{"compound": "Ba5Ru2O9(O2)", "space_group": "C2/c", "method": "r2SCAN", "1D u_rms(Ba) at 298 K [angstrom]": 0.093, "1D u_rms(Ru) at 298 K [angstrom]": 0.068, "1D u_rms(O) at 298 K [angstrom]": 0.124}
{"compound": "CuBS2", "space_group": "No. 122", "method": "r2SCAN", "1D u_rms(Cu) at 298 K [angstrom]": 0.093, "1D u_rms(B) at 298 K [angstrom]": 0.075, "1D u_rms(S) at 298 K [angstrom]": 0.069}
{"compound": "calcium zinc oxysulfide (CaZnOS)", "space_group": "No. 186", "method": "r2SCAN", "1D u_rms(Ca) at 298 K [angstrom]": 0.096, "1D u_rms(Zn) at 298 K [angstrom]": 0.098, "1D u_rms(O) at 298 K [angstrom]": 0.092, "1D u_rms(S) at 298 K [angstrom]": 0.090}
{"compound": "CsErP2O7", "space_group": "P21/c", "method": "r2SCAN", "1D u_rms(Cs) at 298 K [angstrom]": 0.145, "1D u_rms(Er) at 298 K [angstrom]": 0.078, "1D u_rms(P) at 298 K [angstrom]": 0.085, "1D u_rms(O) at 298 K [angstrom]": 0.119}
{"compound": "germanium diphosphide (GeP2)", "space_group": "No. 55", "method": "r²SCAN+rVV10", "1D u_rms(Ge) at 298 K [angstrom]": 0.099, "1D u_rms(P) at 298 K [angstrom]": 0.103}
{"compound": "ordered SrSe0.5S0.5", "space_group": "No. 166", "method": "r²SCAN+rVV10", "1D u_rms(Sr) at 298 K [angstrom]": 0.093, "1D u_rms(Se) at 298 K [angstrom]": 0.093, "1D u_rms(S) at 298 K [angstrom]": 0.094}
{"compound": "LaCuAl3", "space_group": "No. 107", "method": "r2SCAN", "1D u_rms(La) at 298 K [angstrom]": 0.074, "1D u_rms(Cu) at 298 K [angstrom]": 0.087, "1D u_rms(Al) at 298 K [angstrom]": 0.086}
{"compound": "sodium tetrathiostannate (Na4SnS4)", "space_group": "No. 114", "method": "r2SCAN", "1D u_rms(Na) at 298 K [angstrom]": 0.154, "1D u_rms(Sn) at 298 K [angstrom]": 0.117, "1D u_rms(S) at 298 K [angstrom]": 0.129}
{"compound": "Mn2CoSn", "space_group": "No. 44", "method": "r2SCAN", "1D u_rms(Mn) at 298 K [angstrom]": 0.087, "1D u_rms(Co) at 298 K [angstrom]": 0.089, "1D u_rms(Sn) at 298 K [angstrom]": 0.080}
{"compound": "La3BeSbS7", "space_group": "P63", "method": "r2SCAN", "1D u_rms(La) at 298 K [angstrom]": 0.104, "1D u_rms(Be) at 298 K [angstrom]": 0.108, "1D u_rms(Sb) at 298 K [angstrom]": 0.102, "1D u_rms(S) at 298 K [angstrom]": 0.107}
{"compound": "LiInGeO4", "space_group": "No. 62", "method": "r2SCAN", "1D u_rms(Li) at 298 K [angstrom]": 0.145, "1D u_rms(In) at 298 K [angstrom]": 0.067, "1D u_rms(Ge) at 298 K [angstrom]": 0.067, "1D u_rms(O) at 298 K [angstrom]": 0.086}
{"compound": "Zn2AlAsO6", "space_group": "C2/c", "method": "r2SCAN", "1D u_rms(Zn) at 298 K [angstrom]": 0.075, "1D u_rms(Al) at 298 K [angstrom]": 0.064, "1D u_rms(As) at 298 K [angstrom]": 0.057, "1D u_rms(O) at 298 K [angstrom]": 0.074}
{"compound": "Ba2BiScO6", "space_group": "No. 225", "method": "r2SCAN", "1D u_rms(Ba) at 298 K [angstrom]": 0.082, "1D u_rms(Bi) at 298 K [angstrom]": 0.051, "1D u_rms(Sc) at 298 K [angstrom]": 0.062, "1D u_rms(O) at 298 K [angstrom]": 0.102}
{"compound": "Ba2LuRuO6", "space_group": "No. 225", "method": "r2SCAN", "1D u_rms(Ba) at 298 K [angstrom]": 0.079, "1D u_rms(Lu) at 298 K [angstrom]": 0.057, "1D u_rms(Ru) at 298 K [angstrom]": 0.050, "1D u_rms(O) at 298 K [angstrom]": 0.087}
{"compound": "CsLaCdTe3", "space_group": "Cmcm", "method": "r²SCAN+rVV10", "1D u_rms(Cs) at 298 K [angstrom]": 0.170, "1D u_rms(La) at 298 K [angstrom]": 0.121, "1D u_rms(Cd) at 298 K [angstrom]": 0.139, "1D u_rms(Te) at 298 K [angstrom]": 0.127}
{"compound": "TaFeGe", "space_group": "No. 62", "method": "r2SCAN", "1D u_rms(Ta) at 298 K [angstrom]": 0.064, "1D u_rms(Fe) at 298 K [angstrom]": 0.072, "1D u_rms(Ge) at 298 K [angstrom]": 0.066}
{"compound": "La2TiVO6", "space_group": "P21/c", "method": "r²SCAN+U", "1D u_rms(La) at 298 K [angstrom]": 0.074, "1D u_rms(Ti) at 298 K [angstrom]": 0.061, "1D u_rms(V) at 298 K [angstrom]": 0.058, "1D u_rms(O) at 298 K [angstrom]": 0.083}
{"compound": "Rb2NaVF6", "space_group": "R-3m", "method": "r²SCAN+U", "1D u_rms(Rb) at 298 K [angstrom]": 0.119, "1D u_rms(Na) at 298 K [angstrom]": 0.102, "1D u_rms(V) at 298 K [angstrom]": 0.083, "1D u_rms(F) at 298 K [angstrom]": 0.125}
{"compound": "Ag3P11", "space_group": "No. 8", "method": "r2SCAN", "1D u_rms(Ag) at 298 K [angstrom]": 0.126, "1D u_rms(P) at 298 K [angstrom]": 0.090}
{"compound": "CaLaNiFeO6", "space_group": "Pc", "method": "r²SCAN+U", "1D u_rms(Ca) at 298 K [angstrom]": 0.085, "1D u_rms(La) at 298 K [angstrom]": 0.071, "1D u_rms(Ni) at 298 K [angstrom]": 0.058, "1D u_rms(Fe) at 298 K [angstrom]": 0.056, "1D u_rms(O) at 298 K [angstrom]": 0.084}
{"compound": "PdInTaO6", "space_group": "P42nm", "method": "r2SCAN", "1D u_rms(Pd) at 298 K [angstrom]": 0.050, "1D u_rms(In) at 298 K [angstrom]": 0.063, "1D u_rms(Ta) at 298 K [angstrom]": 0.056, "1D u_rms(O) at 298 K [angstrom]": 0.076}
{"compound": "CaLa2S2F4", "space_group": "I4/mmm", "method": "r2SCAN", "1D u_rms(Ca) at 298 K [angstrom]": 0.083, "1D u_rms(La) at 298 K [angstrom]": 0.073, "1D u_rms(S) at 298 K [angstrom]": 0.081, "1D u_rms(F) at 298 K [angstrom]": 0.100}
{"compound": "CsK2Ag3Bi2", "space_group": "No. 166", "method": "r²SCAN+rVV10", "1D u_rms(Cs) at 298 K [angstrom]": 0.161, "1D u_rms(K) at 298 K [angstrom]": 0.164, "1D u_rms(Ag) at 298 K [angstrom]": 0.162, "1D u_rms(Bi) at 298 K [angstrom]": 0.132}
{"compound": "Ba3Ge2N2", "space_group": "P21/m", "method": "r²SCAN+rVV10", "1D u_rms(Ba) at 298 K [angstrom]": 0.099, "1D u_rms(Ge) at 298 K [angstrom]": 0.103, "1D u_rms(N) at 298 K [angstrom]": 0.110}